DFT results

Crystal; Space group; System; Functional; Remark; Result; expt.
Al3 Au4; I4/mmm; (1 1 0) face, t_film = 7.3 Å; SCAN+rVV10; doubtful; near-Fermi-level density of states (DOS, window half-width ≈ 0.2 eV) 0.324 states/eV per atom; -
Ti2NiPtAl10; I4/mmm; -; EAM (force field); doubtful: it relaxed to a cell whose proportions differ from the given one's by over 8%; bulk modulus B0 69 GPa; -
C5 Ta2 Zr4; C2/m; -; PBEsol; without LO-TO splitting; highest phonon wavenumber at q = 0 (without LO–TO splitting) 677 1/cm; -
K2NiF6; Fm-3m; -; HSE06; -; volume 15 Å3/atom; -
Sr1 Zn1; -; (001)-oriented film, thickness of about 12 Å, with substitution of the outermost Zn by Si; optPBE-vdW; doubtful: the cells may differ in a second way, such as a distortion that only some of them made, so their differences needn't come from the stated change; near-Fermi-level density of states (DOS, window half-width ≈ 0.2 eV) 0.823 states/eV per atom; -
Al3 Cu3 Nb1 Ta1; P4mm; neutral missing Cu atom (V(Cu)) (next to 4 Al, 4 Cu and 4 Nb), pure-element reservoirs, 32-atom supercell; HSE06; doubtful: it includes the strain energy of another functional's geometry; ΔEf 1.4 eV; -
Al1 Br1 I2; Cm; neutral missing I atom (V(I)) (2-fold site), 36-atom supercell; LDA; -; "net spin magnetization integrated over the cell 1 Bohr magnetons; max. atomic spin moment ms 0.262 Bohr magnetons"; -
C3 Sb1 Ti4; P6_3/mmc; -; PET-MAD-S 1.6 (machine-learned potential); -; "shear modulus (VRH average) 109.2 GPa; VRH Young's modulus 272.4 GPa; C11 331.2 GPa; C12 106.4 GPa; C13 96.26 GPa; C33 359.5 GPa"; -
Ta2MoS5Se; Cm; -; TASK; -; near-Fermi-level density of states (DOS, window half-width ≈ 0.4 eV) 0.519 states/eV per atom; -
Ba2GaBi5; I4mm; Sn substituting for Bi (12-fold site), 1 in 20; LDA; doubtful: it includes the strain energy of another functional's geometry; substitution energy E_sub 0.1 eV; -
As1 Au1 La1; P6_3/mmc; -; SevenNet-l3i5 (machine-learned potential); doubtful: it relaxed to a cell whose proportions differ from the given one's by over 8%; formation energy per atom -1.1 eV per atom; -
La2 Pt2 Y1; P4/mbm; neutral missing Pt atom (V(Pt)), 30-atom supercell; r2SCAN+SOC; -; near-Fermi-level density of states (DOS, window half-width ≈ 0.4 eV) 0.932 states/eV per atom; -
C2 Ge4 Si5 Sn1; P1; neutral missing C atom (V(C)) (next to 3 Si and 1 Sn), pure-element reservoirs, 24-atom supercell; HSE06; doubtful: it includes the strain energy of another functional's geometry; ΔEf -2.0 eV; -
Pb3 Se4 Sn1; I4/mmm; (1 0 0) face, t_film = 9.1 Å; HSE06; -; calculated E_gap 0.9 eV; -
Ni3 O4; Cmmm; neutral missing O atom (V(O)) (5-fold site), 28-atom supercell; HSE06; -; "net spin magnetization integrated over the cell 16 Bohr magnetons; max. atomic spin moment ms 1.756 Bohr magnetons"; -
Mg1 O8 Sn2 Zn3; C2/m; neutral missing Zn atom (V(Zn)) (6-fold site), 28-atom supercell; mBEEF; -; "net spin magnetization integrated over the cell 2 Bohr magnetons; max. atomic spin moment ms 0.229 Bohr magnetons"; -
Co5RuNi6Cu3; P31m; -; PBEsol; -; magnetic moment 0.7 μB/atom; -
Y3CBi; P4/mbm; (100) surface, 10.3 Å film; r2SCAN; -; "average distance from each atom to its closest neighbor 2.555 Å; extent of the slab's atomic coordinates along the surface normal 9.801 Å; closest atom–atom distance 2.244 Å"; -
Zn3Ga5; R-3m; neutral Zn vacancy, 32-atom cell, Ga-rich; PBEsol; -; ΔEf 0.3 eV; -
Cd2 Cu1 O8 P2; P-1; (0 0 1) face, t_film = 6.5 Å; TM; -; conduction band minimum below the vacuum level 5.3 eV; -
Rh7Pt; Immm; -; r2SCAN; -; "a-axis length 5.397 Å; unit-cell parameter b 5.401 Å; unit cell dimension c 7.634 Å; density ρ 13.66 g/cm^3; average distance from each atom to its closest neighbor 2.699 Å; Pt–neighbour distance averaged over the 12 closest atoms 2.699 Å"; -
C1 Mo1 N4 Nb4; P3m1; -; TM; -; near-Fermi-level density of states (DOS, window half-width ≈ 0.4 eV) 0.183 states/eV per atom; -
La1 Mg1 Y1; I4mm; (1 0 0) face, t_film = 7.5 Å; PBEsol; -; surface energy γ 0.9 J/m2; -
Al2 Au2 Sr1 Y1; Pmn2_1; -; r2SCAN; -; volume 22 Å3/atom; -
Ni2 P3 Ti4; Amm2; (0 1 0) face, t_film = 10.7 Å; r2SCAN; -; "average distance from each atom to its closest neighbor 2.363 Å; extent of the slab's atomic coordinates along the surface normal 9.542 Å; closest atom–atom distance 2.211 Å"; -
Cu3Ga3Se2Te4; Cc; neutral Ga vacancy (next to 3 Se and 1 Te), 24-atom cell, from the pure elements; SevenNet-l3i5 (machine-learned potential); -; ΔEf 2.1 eV; -
chalcopyrite CuAlSe2; -; Sn substitutional on Cu (Sn(Cu)), on 1 of 10 sublattice sites; SCAN+rVV10; doubtful: it includes the strain energy of another functional's geometry; substitution energy E_sub 2.9 eV; -
Lu2Ti2O7; C2/m; Ca substituting for Lu, 1 in 6; r2SCAN+D3(BJ); doubtful: the moment doesn't fit the electron count, so bands are partly filled on this k-mesh; "net spin magnetization integrated over the cell 0.872 Bohr magnetons; max. atomic spin moment ms 0.075 Bohr magnetons"; -
ZrSnS3Se; P1; W substituting for Sn (5-fold site), 1 in 4; MACE-MPA-0 (machine-learned potential); doubtful: it includes the strain energy of another functional's geometry; substitution energy E_sub -0.1 eV; -
alpha-Ga2O3; -; -; optB88-vdW; doubtful: it includes the strain energy of another functional's geometry; formation energy per atom -2.0 eV per atom; Ga2O3 (monoclinic, C2/m): formation enthalpy -1089.1 kJ/mol, or -2.2576 eV/atom (298 K)
Fe3 Ni1 Pt2; C2/m; (1 0 0) face, t_film = 19.2 Å; GAM; -; magnetic moment 1.7 μB/atom; -
Al7 As2 Sb5; R3m; Pb substitutional on Al (Pb(Al)) (site 3 of 7), on 1 of 21 sublattice sites; BEEF-vdW; doubtful; "net spin magnetization integrated over the cell 0.334 Bohr magnetons; max. atomic spin moment ms 0.038 Bohr magnetons"; -